Simulation summary

one-shot HSE06 on r2SCAN+rVV10 orbitals and geometries gives an m-Hf0.5Zr0.5O2 (001) slab in vacuum (P21/c, 6 cation layers) (Hf and Zr alternating by plane, 2×1 in-plane cell, bare surfaces, substitutional Gd on Hf (2) and O vacancies (1) per 53 Å² cell, dopants in the outermost cation layer at the face with the lower undoped vacuum level) (remark: not checked against measurements) a solution energy (taking up bixbyite Gd2O3 and giving off monoclinic HfO2) of -0.170 eV per Gd.